* Rb3BAs2 (C2/c, no. 15), holes: r2SCAN + spin-orbit coupling Seebeck coefficient at 900 K (doping 1e+18 per cm³) 746 μV/K, Seebeck coefficient at 900 K (doping 1e+19 per cm³) 548 μV/K, Seebeck coefficient at 900 K (doping 1e+20 per cm³) 350 μV/K, Seebeck coefficient at 900 K (doping 1e+21 per cm³) 160 μV/K